AgCu2GaSe4 (Pmn21) / r²SCAN / volume 22.4 Å³/atom
orthorhombic Au$_2$Eu (Imma) / r²SCAN / volume 23.6 Å³/atom